We ran DFT-r2SCAN on Zr₂SiN₄ (Pnma, #62) and found that its calculated E_g^dir is 2.15 eV. When Mg₂AuF₆ (P4₂/mnm, #136) is calculated with DFT-r2SCAN, the calculated density is 5.37 g/cm³, the energy above the convex hull of competing phases is 121 meV/atom and the E_coh is 4.14 eV per atom.